Simulation summary

VAu7 (space group Fm-3m) was studied in PET-OMat-S (machine-learned potential), where its Voigt–Reuss–Hill shear modulus equals 16.26 GPa, its modulus of elasticity (Hill average) equals 46.85 GPa, its elastic tensor component C11 equals 144.4 GPa, its elastic tensor component C12 equals 125.0 GPa, its elastic tensor component C44 equals 22.94 GPa and its Poisson's ratio ν_H in the Hill approximation equals 0.441. Within GGA-PBE, Cr3Fe3Sn2 (space group #187) (under uniaxial strain of -2% in the [0001] direction) is found to have an electronic DOS in a window of about ±0.2 eV centered on the Fermi energy of 0.721 states/eV per atom, a spin polarization near E_F of 22.65 %, a highest spin moment of any atom of 2.183 Bohr magnetons, an E_strained − E_unstrained of 4.606 meV per atom and a stress along the uniaxial loading direction (positive for tension) of -4.993 GPa. Within MACE-MPA-0 (machine-learned potential), B1 FNa (under uniaxial strain of -2% in the [110] direction) is found to have an E_strained − E_unstrained of 1.112 meV per atom and a stress along the uniaxial loading direction (positive for tension) of -1.321 GPa. Within SCAN, AuPd (space group #166) ((0001) in-plane biaxial strain of +0.5%) is found to have a calculated band gap of 0.0 eV.